DFT results

DFT-r2SCAN run on ferroelectric lithium tantalate [R3c], Rh on the Li site, 1 out of 8 finished: substitution energy = 5.31 eV
DFT-r2SCAN run on In3Sn [P4/mmm], Pb substituting for Sn, 1 in 8 finished: substitution energy = -0.17 eV
SG4 run on Al₆CuLa₂Si₄ [R3̄m], Sr on the La site, 1 out of 8 (remark: doubtful: it includes the strain energy of another functional's geometry) finished: substitution energy = 0.80 eV
SOGGA11 run on platinum diselenide [R3̄m], Rh on the Pt site, 1 out of 8 (remark: doubtful: it includes the strain energy of another functional's geometry) finished: substitution energy = -0.31 eV
r²SCAN+D3(BJ) run on Pt₅ZrAs [P4/mmm], Si on the As site, 1 out of 4 finished: substitution energy = -1.66 eV
DFT-HSE06 run on CeIrIn5 [P4/mmm], Ga substituting for In (12-fold site), 1 in 20 (remark: doubtful: it includes the strain energy of another functional's geometry) finished: substitution energy = 0.12 eV
DFT-r2SCAN run on Nb₈Ti [I4/mmm], Mo on the Nb site (next to 6 Nb and 2 Ti), 1 out of 24 finished: substitution energy = -0.26 eV
DFT-PBEsol run on SiO2 [Pmma], F substituting for O (site 2 of 4), 1 in 24 (remark: doubtful: the cell's symmetry or starting geometry may have kept it from a lower structure) finished: substitution energy = 3.35 eV